First-principles data

According to ωB97M(2) with measured sublimation enthalpies, the reaction WF6(g) + 3 chd(g) → W(s) + 3 C6H6(g) + 6 HF(g) (chd: 1,3-cyclohexadiene) (remark: the same calculation in ωB97M-V missed its lab check) has a reaction enthalpy at 298 K of 1.45 eV.
According to optB88-vdW//rev-vdW-DF2, the reaction Rh(CH2CHCH2)(CO)2* → Rh(CO)2* + CH2CHCH2* on Si-terminated MnP-type RhSi(011) (axes b < a < c) precovered with 7.6 I per nm² (surface cell area 1.58 nm²) (remark: the same calculation in rev-vdW-DF2 missed its lab check on clean surfaces' barriers; the surface itself rearranges; the layer rearranges into a higher form than its reference, and a lower one may exist; only an estimate, as no saddle converged) has an energy of the transition state relative to the gas-phase reactant of 1.85 eV.
At the PBEsol on rescaled r2SCAN geometries level, a free-standing (112) slab, 2.28 nm thick, of TiAl3 in I4/mmm (D022 structure, 10 atomic planes, 300 K, transport direction [11-1]) (remark: not checked against measurements; functionals differ widely on its moments) shows a ballistic conductance per width of 10.7 G₀/nm, a ballistic conductance per cross-sectional area of 0.363 ×10¹⁵ S/m², a ratio to the bulk's ballistic conductance per area of 0.705 and a ratio to the bulk's conductivity (at the same constant relaxation time) of 0.430.
According to r2SCAN+rVV10, the band of the symmetric Al-O stretch of OH bonded to Al (mixed with the Al-O stretch of O bonded to Al and Si; bend of OH bonded to Al; one mode per cell) at the reacting site before the step Al-O-H* + Hf(NMe2)4 → Al-O-Hf(NMe2)3* + HNMe2 (earlier: AlMe3 monomer binds at O-H and loses Me as CH4, then H2O replaces the grafted group's Me with OH, releasing CH4 (twice)) on α-cristobalite SiO2(101) with 4.9 single silanols per nm² (1.6 nm² cell) (remark: not checked against measurements; less sure, as it couples to atoms that were held) has an infrared intensity (per cell, field normal to the surface) of 31 km/mol.
According to HSE06 on r2SCAN geometries, a Ga atom (bonded to 4 O; 3.05 Å from the defect) at interstitial H (charge -1; as a hydroxyl; nearest metals Zn at 2.3 Å, Ga at 2.3 Å, Ga at 2.4 Å, Ga at 2.7 Å and Ga at 3.0 Å) in amorphous Ga-Zn oxide (Ga:Zn = 5:1) (remark: such values missed their lab check; a learned potential made the glass; metals trap two of the electrons; includes a lasting rearrangement of the glass) has a quadrupole coupling C_Q of ⁷¹Ga of -18.5 MHz.
At the LAK on r2SCAN geometries level, an O atom (bonded to 1 In and 2 Ga; 3.72 Å from the defect) at interstitial H (charge -1; as H on metal; nearest metals Ga at 1.5 Å, Ga at 2.5 Å, Ga at 2.7 Å, In at 2.9 Å and In at 3.2 Å) in a-InGaZnO (In:Ga:Zn = 2:3:1) (remark: such values missed their lab check; a learned potential made the glass; usually not the lowest form at this charge) shows a quadrupole coupling C_Q of ¹⁷O of 5.34 MHz.
According to HSE06 ΔSCF on r2SCAN+rVV10 geometries, a C atom (in C2H6N; bonded to 3 H and N; one of 2 alike) of reacted Sn(NMe2)4 (split into C6H18FN3Sn (with F from the slab, with no bond to the surface) and C2H6N (on Si)) on dimerized Si(100) (2×1) with a monolayer of F, one on each dimer atom (coverage 0.85 × 10¹⁴ cm⁻²) (remark: not checked against measurements; other products may be lower) has a core-level C 1s binding-energy shift (relative to C bonded to 3 H and N in gaseous Sn(NMe2)4) of 0.18 eV.
According to HSE06 at r2SCAN's lattice, the Hf–N complex (Hf_Zr–N_O) in monoclinic ZrO2 in P21/c (defect charge +2, O site with CN = 3, C1 point symmetry) has a bond length N-O (at the defect) of 1.370 Å.
At the r2SCAN-D4//ωB97X-D3(BJ) level, the protonolysis reaction TaClF4(g) + HCl(g) → TaCl2F3(g) + HF(g) (remark: the same calculation in ωB97M-V missed its lab check on activation energies; the saddle lies below the separated products) shows an activation enthalpy at 298 K (from separated reactants, singlet path) of 6.1 kJ/mol.
At the r2SCAN on HSE06 geometries level, the As–Mg complex (As_C–Mg_C) in C in Fd-3m (charge 0, spin 1/2, about C3v symmetry, nucleus: C with 4 C at 1.53 to 1.54 Å, 6.1 Å from the atom with the most spin, mean of 3 alike) shows a net spin on the atom (in its Voronoi cell) of 0.006 electrons.
At the rev-vdW-DF2 level, a 2-atom Re cluster on hydroxylated monoclinic HfO2(-111), with 2.3 terminal OH and 2.3 bridging OH per nm² (lowest energy found, reactions with the surface allowed) (remark: the same calculation in r2SCAN+rVV10 missed its lab check; may include a change of the surface itself; it reacts with the surface, and a lower structure may well be missing) shows a binding energy per atom against isolated adatoms (positive if bound) of 1.72 eV.
According to ωB97M-V//ωB97X-D3(BJ), the exchange reaction RuOF4(g) + Al(C2H5)3(g) → RuO(C2H5)F3(g) + Al(C2H5)2F(g) (remark: not checked against measurements) has a reaction enthalpy at 298 K of -269.9 kJ/mol, a Gibbs energy of reaction at 100 °C and 1 bar of -275.1 kJ/mol, a Gibbs energy of reaction at 200 °C and 1 bar of -277.0 kJ/mol, a Gibbs energy of reaction at 300 °C and 1 bar of -278.9 kJ/mol and a Gibbs energy of reaction at 400 °C and 1 bar of -280.8 kJ/mol.
At the PBEsol on r2SCAN+rVV10 geometries level, a polar orthorhombic Hf0.5Zr0.5O2(111) thin film (space group Pca2_1) with platinum (111) top and bottom electrodes shorted together (6 cation planes thick, ordered alloy, fcc Pt strained to fit the film, abrupt single-domain model, polarization counted from cubic fluorite, with Y in place of all the outermost cations and 1/2 O removed for each outermost cation at its top interface, polarized away from the top interface) (remark: not checked against measurements; an electrode reconstructed in the reference capacitor) shows a shift of the top interface's electron barrier from the stoichiometric interface's of 0.92 eV.
At the DFT-r2SCAN level, an In atom (bonded to 5 O; to 6 O without the defect; 3.75 Å from the defect) at interstitial H (charge -1; as a hydroxyl; nearest metals In at 2.7 Å, In at 2.7 Å, In at 2.9 Å, In at 3.3 Å and In at 3.3 Å) in indium zinc oxide (amorphous, 5 In per 1 Zn) (remark: not checked against measurements; a learned potential made the glass; metals trap two of the electrons, and in HSE06 such forms are almost never as stable as charge +1; includes a lasting rearrangement of the glass; without the cell's charged background, about 0.2 eV higher per unit of positive charge; with the core hole its sign may differ) shows an initial-state In 1s binding-energy shift (relative to its element's mean in the defect-free film) of -0.15 eV and an initial-state In 1s binding-energy shift (relative to the same atom without the defect) of 0.03 eV.
At the LDA on r2SCAN+rVV10 geometries level, a shorted metal/Al0.67Sc0.33N/metal structure ((0001)-oriented wurtzite film, Ru(0001) electrodes) (8 cation planes thick, ordered alloy with zigzag chains of the rarer cation, hcp Ru strained to fit the film, abrupt single-domain model, with 2/3 N added for each outermost cation at its top interface, polarized away from the top interface) (remark: not checked against measurements; includes any change in the interface's reconstruction) shows an energy change from the stoichiometric interface (relative to N2 at 0 K, uncorrected) of 0.14 eV per N added.
According to DFT-r2SCAN, the 16 O atoms (those within 4 Å of the defect) at an O vacancy with one H 2.2 Å away (charge -1; as H on metal; the missing O was bonded to 1 Ga and 2 Zn; the metals nearest to the vacant site are In at 1.6 Å, In at 1.8 Å, Ga at 2.5 Å, Zn at 2.6 Å and Zn at 3.2 Å) in a-InGaZnO (In:Ga:Zn = 2:1:3) (remark: not checked against measurements; a learned potential made the glass; the structure isn't a minimum in HSE06; metals trap two of the electrons, and in HSE06 such forms are almost never as stable as charge +1; includes a lasting rearrangement of the glass; without the cell's charged background, about 0.2 eV higher per unit of positive charge) has a mean initial-state O 1s binding-energy shift (relative to the same atoms without the defect) of 0.06 eV.